According to DFT (r2SCAN), Zn3Se2Te in P-3m1 (using the Sn3Se2Te cell parameters) has a mean density of states in a window of roughly ±0.2 eV centred on E_F of 0.325 states/eV per atom.